First-principles data

Compound & Symmetry & Case & Functional & Mean atomic volume [Å^3/atom] \\
\hline
LiBaAs & P6̄m2, no. 187 & - & PET-MAD-S 1.6 (machine-learned potential) & 27.3 \\
NaCr2S4 & P2/m & - & PBE & 20.0 \\
In₄GaAlN₆ & P3m1, no. 156 & - & GFN1-xTB (tight binding) & 15.8 \\
PbFe₂HfO₆ & P4/mmm, no. 123 & at 6 GPa & PBEsol & 10.0 \\